Simulation summary

hexagonal ordered Hf₀.₇₅Zr₀.₂₅NbN₂ (space group P-6m2, #187)
functional: LDA
remark: doubtful: it includes the strain energy of another functional's geometry
ΔE_mix vs. P-6m2 HfNbN₂ and P-6m2 ZrNbN₂: 0.394 meV atom⁻¹